DFT results

4H-SiC in P63mc, Rh on Si's site, 4H polytype, charge 0, spin 1/2, on the hexagonal site of Si, about Cs symmetry, nucleus: Si with 4 C at 1.87 to 1.89 Å, 3.12 Å from the atom with the most spin, mean of 2 alike
functional: r2SCAN on HSE06 geometries
remark: the isotropic part lacks core polarization
isotropic ²⁹Si hyperfine coupling a: -21.9 MHz
axial ²⁹Si hyperfine coupling b (A∥ = a + 2b): -1.53 MHz